Simulation summary

* ordered PbAl₁.₅Ga₀.₅O₄ in P1: GGA-PBEsol mass per unit volume 5.707 g/cc, average nearest-neighbor distance ⟨d_NN⟩ 1.845 Å, cell length a 5.134 Å, length of lattice vector b 5.288 Å, unit-cell edge length c 8.492 Å, mean interatomic distance between gallium and its 4 nearest neighbouring atoms 1.841 Å
* MoWN (110) surface in I4₁md, t_film = 6.0 Å: GGA-PBEsol surface energy per unit area 3.05 J/m²
* Nb₂Sc₂BC in Cm, P replacing C (next to 4 Nb and 2 Sc), sublattice concentration 1/4: GGA-PBE cell length a 11.46 Å, length of lattice vector b 6.533 Å, unit-cell edge length c 6.629 Å, average distance from the dopant site to its 6 nearest neighbors 2.464 Å, volumetric strain based on volume per atom 3.066 %
* GaAlNAs in R3m, neutral Al-on-Ga antisite, 28-atom cell: GGA-PBE density of states within about 0.4 eV of the Fermi energy 0.155 states/eV per atom
* ordered InSe₀.₅S₀.₅ in Cm: PBE+D3(BJ) average layer spacing d_avg 8.186 Å
* ordered Hf₀.₄Zr₀.₆N in C2/m, neutral vacancy on the N sublattice (site 3 of 3), 30-atom supercell, referenced to the pure elements: PET-OMAD-S (machine-learned potential) formation energy E_f 3.25 eV
* ordered Zr₀.₅Ti₀.₅Si₂ (010) surface in Amm2, t_film = 3.6 Å: DFT-LDA electron work function 4.54 eV
* epsilon-Sn₂Au (100) surface, t_film = 10.6 Å: GGA-PBE electron work function 4.22 eV
* MoSi2-type Au₂Al, neutral vacancy on the Al sublattice, supercell size: 27 atoms: GGA-PBE average outward relaxation of the first-neighbor shell around the defect -0.061 Å, largest atomic shift in the host crystal 0.089 Å
* LiAg3Mg2C4O12 in P1: r²SCAN+rVV10 (remark: doubtful) directionally averaged hole effective mass (harmonic mean) 6.898 m_0
* MoWTa (100) surface in Fmm2, t_film = 8.0 Å: GGA-PBEsol (remark: doubtful: it includes the strain energy of another functional's geometry) surface energy per unit area 3.80 J/m²
* WSiC₂ (112̄0) surface in P6₃mc, t_film = 6.2 Å: GGA-PBE surface energy per unit area 1.94 J/m²
* Pd (110) surface, t_film = 11.0 Å: SevenNet-0 (machine-learned potential) surface energy per unit area 1.38 J/m² [experimental value: Pd (fcc, Fm-3m): mean surface energy = 2.1 J/m²]
* ordered W₀.₈Mo₀.₂ (0001) surface in R3̄m, t_film = 9.1 Å: PW91 density of states within about 0.2 eV of the Fermi energy 0.720 states/eV per atom
* PdK₂C₂ (112̄0) surface in P3̄m1, t_film = 5.2 Å: GGA-PBE electron affinity 0.76 eV
* ordered In₀.₅Ga₀.₅AlS₃ (010) surface in Cm, t_film = 3.7 Å: GGA-PBEsol electron affinity 4.18 eV
* BN in Fmm2, freestanding sheet, 2-layer-thick film: GLLB-SC directionally averaged hole effective mass (harmonic mean) 0.812 m_0
* Sn2BiNbO6 in R3, sheet, 2 layers: r²SCAN+rVV10 cleaving energy 0.27 J/m²
* Cs₃OI in P6₃/mmc: GGA-PBE cell length a 8.323 Å, unit-cell edge length c 7.340 Å, mass per unit volume 4.084 g/cc, average nearest-neighbor distance ⟨d_NN⟩ 3.120 Å, mean interatomic distance between iodine and its 12 nearest neighbouring atoms 4.336 Å
* ordered MgS₀.₂₅Se₀.₇₅ (112̄0) surface in P6̄m2, t_film = 6.7 Å: r²SCAN valence band maximum below the vacuum level 5.75 eV
* VNb₅N₃ (010) surface in Cm, t_film = 13.7 Å: GGA-PBE average nearest-neighbor distance ⟨d_NN⟩ 2.077 Å, separation of the film's two opposite outermost atomic planes 12.07 Å, shortest interatomic distance 1.988 Å
* ordered Sn₀.₂₅Si₀.₂₅Ge₀.₅O₂ in P2/m: SevenNet-0 (machine-learned potential) bulk modulus B_0 221 GPa
* FeTi₂Hf (110) surface in P4/mmm, t_film = 6.3 Å: GGA-PBE (remark: doubtful) density of states within about 0.2 eV of the Fermi energy 1.115 states/eV per atom
* Sn2S3Se, sheet: GGA-PBEsol valence band maximum below the vacuum level 6.18 eV
* ordered Hf₀.₅Ti₀.₅C in R3̄m: GGA-PBEsol density of states within about 0.2 eV of the Fermi energy 0.151 states/eV per atom, Fermi-surface average of v_F 5.733 10⁵ m/s
* ordered Ga₀.₅Al₀.₅As in P3m1: GGA-PBEsol cell length a 4.011 Å, unit-cell edge length c 6.601 Å, mass per unit volume 4.452 g/cc, average nearest-neighbor distance ⟨d_NN⟩ 2.460 Å, shortest interatomic distance 2.455 Å
* TaWMoSi6 in Cm, neutral H interstitial, 27-atom cell, from the pure elements: PET-MAD-S 1.6 (machine-learned potential) formation energy E_f 0.83 eV
* TiSiC2 in P3m1, Ta substituting for Ti (site 3 of 4), 1 in 12: GGA-PBEsol cell length a 3.205 Å, unit-cell edge length c 20.93 Å, average distance from the dopant site to its 4 nearest neighbors 2.026 Å, volumetric strain based on volume per atom 0.504 %
* In₂PBi in R3m: GGA-PBE volume per atom 33.4 Å³/atom
* Mg₃Hg₃Se₄S₂ in Cm: r²SCAN (remark: doubtful: it includes the strain energy of another functional's geometry) enthalpy of formation -0.86 eV/atom
* MnCo2 in P-3m1, (0001) surface, 6.0 Å film: GGA-PBE (remark: doubtful) DOS(E_F) 1.490 states/eV per atom
* Ti2HfCN2 in P3m1: vdW-DF2 density of states within about 0.4 eV of the Fermi energy 0.375 states/eV per atom